Q: What does r2SCAN+U give for EuCo2(AsO4)2 in R-3?
A: The Co NQCC (absolute value) is 106 MHz, the highest-frequency Co NQR line is 22.6 MHz, the main component V<sub>zz</sub> of the EFG tensor at As is -7.55 ×10²¹ V/m², the η of the EFG at As is 0.00, the As NQCC (absolute value) is 56.7 MHz and the highest-frequency As NQR line is 28.4 MHz.